AuAgMg2 in Pmm2, on the lattice of AuAgCd2 by DFT-PBEsol → density of states at the Fermi level 0.282 states/eV per atom, mean Fermi velocity 12.55 10⁵ m/s
SnTiSe4 in #10 by optB88-vdW → density of states at the Fermi level 0.341 states/eV per atom, shear modulus (Hill average) 14.31 GPa, Young's modulus (Hill average) 37.53 GPa
MoHfP2 in #44, -3.6% uniaxial strain along [100] by revTPSS → density of states at the Fermi level 0.172 states/eV per atom, mean Fermi velocity 3.330 10⁵ m/s
Na2In3Sn2Pb in Pmmm by WC → density of states at the Fermi level 0.510 states/eV per atom